DFT results

When a surface O atom (bonded to H and Si, and to B of the adsorbate; donating an H bond to O; 0.2 Å below the adsorbate-free surface's top heavy atom) beside intact adsorbed BCl3 on SiO2 (amorphous, 4.1 surface OH per nm²) (areal coverage of 0.69 per square nanometer) is calculated with PBEsol ΔSCF on r2SCAN+rVV10 geometries (remark: its lab check passed, but had no case like this; one small patch, and a learned potential made the glass; the surface is metastable, as it has a lower form), the O 1s XPS peak position on a binding-energy scale zeroed at the adsorbate-free surface's vacuum level and calibrated with one measured line is 539.65 eV and the ΔEB(O 1s) relative to the substrate line is 1.49 eV.

We ran B2GP-PLYP-D3(BJ)//ωB97X-D3(BJ) on the gas-phase dissociative electron attachment e⁻ + CFBrI2 → CFBrI⁻ + I (remark: not checked against measurements) and found that its thermochemical threshold at 0 K is -0.50 eV.

When one N atom replacing one O atom in amorphous Ga-Zn oxide (Ga:Zn atomic ratio 1:5) (at an O site with original bond lengths of 1.82 and 1.84 Å (Ga–O) and 1.98 Å (Zn–O)) is calculated with HSE06 (relaxed in HSE06) (remark: a learned potential made the glass; not checked against measurements, and a related check on crystals missed; one site in one model), the donor level (0/+1) below Ec is 2.35 eV, the acceptor level (-1/0) below Ec is 1.27 eV, the transition level (-1/+1) above Ev is 0.72 eV, the donor level (0/+1) above Ev is 0.18 eV and the acceptor level (-1/0) above Ev is 1.25 eV.

When an O atom (bonded to 2 Ga and 1 Zn; to 1 In, 2 Ga and 1 Zn without the defect; 3.09 Å from the defect) at an O vacancy (charge +2; the missing O was bonded to 2 Ga and 1 Zn; nearest metals Zn at 1.9 Å, Ga at 2.1 Å, Ga at 2.7 Å, In at 3.6 Å and Ga at 3.8 Å) in amorphous form of InGaZnO4 is calculated with r2SCAN (remark: such values missed their lab check; a learned potential made the glass; includes a lasting rearrangement of the glass; the sign means little, as η is near 1), the ¹⁷O C_Q is 4.71 MHz and the electric field gradient asymmetry parameter is 0.95.

We ran r2SCAN+rVV10 on bis(ethylcyclopentadienyl)ruthenium adsorbed on a full inhibitor layer of butanoic acid (bound by nPrCOOH → C4H7O2* + ½ H2; 6.3 per nm²) on bare Ru(0001) (1.57 nm² cell) and found that its shortest H(molecule)–H(inhibitor) distance is 2.20 Å, its h(Ru) of the precursor above the uppermost heavy atom of the unperturbed layer is 4.3 Å and its net Bader charge on the adsorbed molecule is 0.00 e.

We ran r2SCAN+rVV10 on one H2O molecule in FSG (SiOF) with 7 at.% F (modeled as Si36F8O68) (remark: not checked against measurements; the glass is a bond-switching model; in some cells one of the path's saddles is unconfirmed, so the barrier may be too low) and found that its 5-cell median of the bottleneck energy on the easiest permeation path through the glass, relative to the permeant in vacuum is -0.09 eV, its zero-point-corrected permeation barrier (maximum along the most favorable pathway through the glass, referenced to the isolated gas-phase species, median of 5 simulation cells) is 0.00 eV, its median diffusion activation energy ED (5 cells, maximum along the most favourable pathway through the glass, measured from the most stable site) is 0.42 eV and its ZPE-corrected Ea for diffusion (energy maximum on the lowest-barrier route through the amorphous solid, relative to the deepest site, median of 5 cells) is 0.43 eV.

We ran r2SCAN ΔSCF on a W atom (bonded to 2 O at 2.13 to 2.17 Å, 1 Cl at 2.44 Å and 7 W at 2.62 to 3.27 Å; bonded to the added Cl; in the electrode's outer plane that the polarization points towards) at Cl on O's site (1.5 Å into the orthorhombic Hf0.5Zr0.5O2 from the electrode's outer plane that the polarization points towards) in a stack of orthorhombic Hf0.5Zr0.5O2 between W(001) electrodes with 6.0 more O per nm² (remark: atoms' shifts narrowly missed their lab check; one small model of the interface; the stack has a lower, rebuilt form; includes a wider rearrangement of the stack) and found that its EB(W 4f, with defect) − EB(W 4f, same atom without defect) is -0.20 eV.

When the reaction [C4H9S]* + HfCl4 → Cl* + [C4H9S]HfCl3 at a full inhibitor layer of butanethiol (bound by BuSH + OH* → C4H9S* + H2O; 3.3 per nm²) on a-HfO2 with an OH site density of 6.7 sites/nm² (simulation cell cross-section 1.19 nm²) is calculated with HSE06-D3(BJ)//r2SCAN+rVV10 (remark: not checked against measurements; from a constrained structure, not a true saddle; one patch of a glass that a learned potential made; the products lie above the transition state), the TS energy relative to separated reactants is -0.54 eV.